First-principles data

CsPbBiF6 (#149) | TASK | electron effective mass: 1.02 m0
ordered Mg0.25Zn0.75Se (#6) | r²SCAN | electron effective mass: 0.15 m0
In2TaNbO8 (P2) | GGA-PBEsol | electron effective mass: 1.15 m0
K2Ca2SbBi (P4mm) | PBEsol+D3(BJ) | electron effective mass: 0.61 m0
Cu2HfS3 (#12) | r²SCAN | electron effective mass: 0.81 m0
CdBeZn2O4 (#121) | MS0 | electron effective mass: 0.24 m0
SnPb2ZnSeTe3 (#6) | HSE | electron effective mass: 0.21 m0
FrRbLuInI6 (#216) | DFT-LDA | electron effective mass: 0.32 m0
CaBiBO4 (C2/m) | TM | electron effective mass: 0.70 m0
Rb2MgI2Cl2 (#139) | GGA-PBEsol | electron effective mass: 0.36 m0
ordered GeSe0.5Te0.5 (#160) | rev-vdW-DF2 (remark: doubtful: the gap is so narrow that the bands may be inverted) | electron effective mass: 0.21 m0
NaCa2AlS4 (I-42m) | vdW-DF3-opt2 | electron effective mass: 0.30 m0
Sr2SiO4 (Fddd) | r²SCAN | electron effective mass: 0.43 m0
SnSc2Te4 (R-3m) | r2SCAN+rVV10 | electron effective mass: 1.07 m0
ordered Hf0.75Zr0.25O2 (#1) | GGA-PBEsol | electron effective mass: 1.84 m0
KGaPH (#156) | r²SCAN | electron effective mass: 0.17 m0
Mg7S3SeTe3 (#160) | r²SCAN | electron effective mass: 0.27 m0
HgPbS2 (P-4m2) | rVV10 | electron effective mass: 0.26 m0
half-Heusler HfPtGe (F-43m) | rSCAN | electron effective mass: 0.97 m0
Be3Mg3S5Te (P3m1) | GGA-PBEsol | electron effective mass: 0.60 m0
NaBiSeTe (R3m) | mBEEF | electron effective mass: 0.18 m0
NaTlS (P4/nmm) | DFT-LDA | electron effective mass: 0.23 m0
Na2AgTlBr5Cl (#1) | GGA-PBEsol (remark: doubtful: the gap is so narrow that the bands may be inverted) | electron effective mass: 0.41 m0
Tl2In3P3S3 (#6) | r²SCAN | electron effective mass: 0.11 m0
PbTi4O9 (#5) | DFT-LDA | electron effective mass: 3.55 m0
CsNO3 (R3m) | rMS-RPBEl | electron effective mass: 3.08 m0
AgLiMgO2 (#12) | r²SCAN | electron effective mass: 0.37 m0
Al3VO4Cl4 (Fmm2) | r2SCAN+D3(BJ) (remark: doubtful) | electron effective mass: 6.39 m0
MoW3O8 (Pm-3m) | HSE | electron effective mass: 0.86 m0
Cd3PbTe4 (#25) | GGA-PBEsol | electron effective mass: 0.24 m0
RbLiCaSe2 (I-4m2) | DFT-LDA | electron effective mass: 0.29 m0
LiBa2CuAs2 (#187) | HSE (remark: doubtful) | electron effective mass: 0.65 m0